Calculated properties

Within PBE0-D3(BJ)//ωB97X-D3(BJ), gaseous GeH2(py) (name: dihydrido(pyridine)germanium) (remark: not checked against measurements) is found to have a vertical ionisation energy (VIE) of 7.40 eV, an IP_ad of 6.69 eV, an EA (vertical) of 0.33 eV, an EA (adiabatic) of 0.70 eV and a vertical electron detachment energy of the anion of 0.91 eV.
layered h-Al₀.₇₅Sc₀.₂₅N (constrained flat) with 18.8 cat.% Zn and charge-compensating nitrogen vacancies (6.25% of N sites) (no applied stress, one SQS realization with cell contents Al₂₇Sc₁₂Zn₉N₄₅) was studied in r2SCAN+rVV10, where its average Bader charge of Al equals 2.50 e, its average Bader charge of Zn equals 1.06 e, its average Bader charge of Sc equals 1.88 e and its average Bader charge of N equals -2.21 e.